- orthorhombic SrMg5Zn2 (Immm): DFT (r2SCAN) elastic tensor component C44 13.2 GPa, elastic tensor component C55 34.8 GPa, elastic tensor component C66 37.6 GPa
- monoclinic Ni5CoBr12 (C2/m): hybrid DFT (HSE06) max. abs. magnetic moment per Co atom (within atomic spheres) 2.67 μB, max. abs. magnetic moment per Ni atom (within atomic spheres) 1.64 μB, max. abs. magnetic moment per Br atom (within atomic spheres) 0.14 μB
- monoclinic Rb4OCl (C2/c): r2SCAN+rVV10 bulk resistivity times mean free path along the axis where the product is largest 228 ×10⁻¹⁶ Ω m²
- monoclinic AuSb2As (Cm): hybrid DFT (HSE06) calculated band-gap energy 0.00 eV